DFT results

Compound & Case & Functional & Remark & Result \\
\hline
Si (silicon) & nitrogen–aluminum complex (N$_{\mathrm{Si}}$–Al$_{\mathrm{Si}}$), ground-state structure at each charge state q & HSE06 & - & algebraically smallest eigenvalue of P$_{ij}$, the elastic dipole tensor, in the 0 charge state (positive if the crystal expands) -14.2 eV; P$_{2}$ (q = 0), elastic dipole tensor eigenvalue with P$_{1}$ ≤ P$_{2}$ ≤ P$_{3}$ (positive for expansion) -14.2 eV; largest principal value of the elastic dipole tensor in charge state 0 (positive for lattice expansion) -13.0 eV \\
H$_{2}$SO$_{4}$-assisted hydrolysis of the Si–N bond in the silicon nitride cluster model Si(NH$_{2}$)$_{3}$-NH$_{2}$ in aqueous solution & 3 extra explicit H2O, [preassociated etchant] = 1 M, associative mechanism & ωB97M-V/SMD//B3LYP-D4 & this method missed its lab check & electronic energy of the reactant complex relative to the isolated reactants -105.4 kJ/mol; TS1 electronic energy relative to the free reactants (Si-O bond forms) -97.2 kJ/mol; electronic energy of the first intermediate (adduct) relative to the separated reactants -149.6 kJ/mol; electronic energy of TS2 (H transfer) relative to the separated reactants -143.0 kJ/mol; E$_{elec}$ rel. to isolated reactants (2nd intermediate, adduct) -175.7 kJ/mol; third transition-state electronic energy for 2 hydrogen transfers, referenced to infinitely separated reactants -159.9 kJ/mol \\
amorphous In-Zn-O with In:Zn = 5:1 & H on metal at an O vacancy holding one H (charge +1) & HSE06 on r2SCAN geometries & such values missed their lab check, which had only other elements; a learned potential made the glass & ²H quadrupole coupling e²qQ/h (C_Q), average magnitude over 6 sites 0.052 MHz; smallest ²H NMR quadrupolar coupling magnitude C_Q in a set of 6 sites 0.040 MHz; ²H C_Q magnitude (max. of 6 sites) 0.081 MHz; 1σ scatter of absolute ²H C_Q values over 6 sites 0.014 MHz \\
gaseous B(NHMe)3 & - & PBE0-D3(BJ) & - & B-N internuclear separation (center-ligand) 1.428 angstrom; IAO net atomic charge on the central boron atom 0.40 e; net atomic charge of the central boron atom by Bader partitioning 2.26 e \\
amorphous Ga-Zn-O with Ga:Zn = 1:1 & O atom (bonded to 2 Ga and 2 Zn; to 1 Ga and 2 Zn without the defect; 3.86 Å from the defect) at an O vacancy (charge +2; the missing O was bonded to 1 Ga and 3 Zn; nearest metals Ga at 2.1 Å, Zn at 2.2 Å, Zn at 2.2 Å, Zn at 2.2 Å and Ga at 3.0 Å) & r²SCAN & not checked against measurements; a learned potential made the glass; includes a lasting rearrangement of the glass; without the cell's charged background, about 0.2 eV higher per unit of positive charge; with the core hole its sign may differ & initial-state contribution to the O 1s binding energy shift from the average over O atoms in the defect-free film 0.07 eV; initial-state oxygen 1s core-electron binding energy minus that of the same atom without the defect 0.30 eV \\
anatase (titanium dioxide) & scandium substituting for titanium (Sc$_{\mathrm{Ti}}$) & r²SCAN & - & Bader charge of the Sc atom in charge state +3 2.09 e; Bader charge of the Sc atom in charge state -1 2.11 e \\
a-InGaZnO (In:Ga:Zn = 2:1:2) & O atom (bonded to 1 In, 2 Ga and 1 Zn; 3.40 Å from the defect) at an O vacancy holding two H (charge 0; as two H on metals; the missing O was bonded to 2 In, 1 Ga and 1 Zn; nearest metals Zn at 1.9 Å, In at 2.2 Å, Ga at 2.3 Å, In at 2.6 Å and Zn at 3.1 Å) & LAK on r2SCAN geometries & such values missed their lab check; a learned potential made the glass; includes a lasting rearrangement of the glass & C_Q (e²qQ/h) of ¹⁷O -3.28 MHz \\
the gas-phase ligand exchange WF6 + Si2H6 → WHF5 + SiH3SiH2F & - & transition-state theory with Eckart tunneling on r2SCAN-D4//ωB97X-D3(BJ) & not checked against measurements & log₁₀ of the rate coefficient in cm³ molecule⁻¹ s⁻¹ at 100 °C in the high-pressure limit -29.4; log₁₀ of the rate coefficient in cm³ molecule⁻¹ s⁻¹ at 200 °C in the high-pressure limit -26.1; log₁₀ of the rate coefficient in cm³ molecule⁻¹ s⁻¹ at 300 °C in the high-pressure limit -24.0; log₁₀ of the rate coefficient in cm³ molecule⁻¹ s⁻¹ at 400 °C in the high-pressure limit -22.4 \\